PET-OMAD-S (machine-learned potential) gives thortveitite-type In₂Si₂O₇ (+2.25% biaxial strain in the (100) plane, other dimensions held) an E_strained − E_unstrained of 12.45 meV/atom and a mean in-plane normal stress in the tension-positive convention of 7.030 GPa. HSE06@PBE gives LaYSe₃ (lanthanum yttrium selenide) (P3m1) (on the lattice of LaYS3) a calculated E_g^dir of 2.136 eV.